Computed values

When ZrTiVS6 (P3m1, No. 156) (same cell size and shape as ZrTiSnS6) is calculated with rVV10 (remark: without LO-TO splitting), the highest optical phonon frequency at Γ is 335 1/cm. We ran LAK on B2 PtAl (Pm-3m, No. 221) and found that its V/N is 14.6 Å³/atom. We ran rVV10 on ordered GaTe0.75Se0.25 (Pm, No. 6) and found that its heat of formation is -0.38 eV per atom. We ran GGA-PBEsol on ordered Ca2MgSb1.5As0.5 (Cm, No. 8) (same cell size and shape as Sr4Mg2Sb3As) and found that its lowest zone-centre optic mode frequency (negative when imaginary) is 58.97 1/cm. We ran GGA-PBEsol on ordered TaSi0.5Ge1.5 (Cm, No. 8) and found that its heat of formation is -0.32 eV per atom. When Mg2TiAl (P4/mmm) is calculated with GGA-PBEsol, the heat of formation is -0.06 eV per atom. We ran DD-RSH-CAM on Ba2PbF6 (Immm, No. 71) (biaxially strained by +1.6% in the (010) plane) and found that its calculated minimum direct band gap is 9.317 eV. We ran r²SCAN on beta-Sn (biaxially strained by -0.8% in the (100) plane) (remark: without LO-TO splitting) and found that its highest optical phonon frequency at Γ is 127 1/cm. When unstrained Sn (β-Sn, I41/amd) is measured, the highest zone-centre phonon is 132.5 cm⁻¹ (Γ5 mode, neutron scattering).